{"formula": "TaNi", "sg": "Pm-3m", "xc": "PET-OMat-S (machine-learned potential)", "remark": "doubtful: the cell is unstable against strain in DFT", "elastic constant C11 [GPa]": 178.4, "elastic constant C12 [GPa]": 201.7, "elastic constant C44 [GPa]": 37.58}